According to ωB97X-D3(BJ), gaseous SbH2I⁻ (doublet, anion of: dihydridoiodoantimony) has a Sb–H interatomic distance (central atom to ligand) of 1.705 Å, a Sb–I distance of 3.282 Å, a θ_H-Sb-H of 92 deg and an angle subtended at Sb by H and I of 87 deg.